Computed values

When a Zr atom (bonded to 4 Cl, and to 3 N of the surface) of intact adsorbed ZrCl4 on fully NH-covered TiN(111), with NH on the N sites that continue the bulk lattice (adsorbed at an areal density of 1.08/nm²) is calculated with r2SCAN+rVV10 (remark: an idealized termination), the min. Zr-Cl bond distance is 2.48 Å, the d_max(Zr–Cl) is 2.51 Å, the shortest adsorbate–surface Zr–N distance is 2.31 Å, the max. Zr-N bond length (adsorbate-substrate) is 2.70 Å and the height above the topmost non-hydrogen atom of the adsorbate-free surface is 1.8 Å.